NaScP2S6 [Fdd2, No. 43], iodine at the sulfur position (I_S) (site 2 of 3), 1 in 24 by SOGGA (remark: doubtful: it includes the strain energy of another functional's geometry) → substitution energy 1.03 eV
TaS2 (tantalum(IV) sulfide) [R-3m, No. 166], oxygen at the sulfur position (O_S) (site 1 of 2), 1 in 16 by rVV10 → substitution energy -1.81 eV